DFT results

1. β-Si3N4 [P63/m], P on Si's site, charge -1: r²SCAN q_Bader(N) averaged over 3 atoms 1.6 Å from the defect center -2.20 e, net Bader charge of one nitrogen atom located 2.5 Å from the centre of the defect -2.21 e, q_Bader(Si) averaged over 6 atoms 2.9 Å from the defect center 3.08 e, net Bader charge of one nitrogen atom located 3.0 Å from the centre of the defect -2.30 e, net Bader charge of one silicon atom located 3.5 Å from the centre of the defect 3.07 e, net Bader charge of one nitrogen atom located 3.6 Å from the centre of the defect -2.31 e
2. (101) face of alpha-cristobalite SiO₂ carrying 4.9 hydroxyls per square nanometre as single silanols, N atom (in C16H36MgN4; bonded to 2 C and Mg; one of 2 alike) of reacted bis(N,N'-diisopropylacetamidinato)magnesium (turned into C16H36MgN4 (with H2 from the slab, on O)), at a coverage of 0.61/nm²: r2SCAN on r2SCAN+rVV10 geometries (remark: other products may be lower) ground-state q_Bader(N) -1.39 e, final-state Bader charge of N, including the core-hole charge -1.24 e, Bader electrons gained by the adsorbate upon core-hole creation (overestimates the charge transfer) 0.08, range (max − min) of N 1s shifts over like atoms in the initial-state approximation 0.19 eV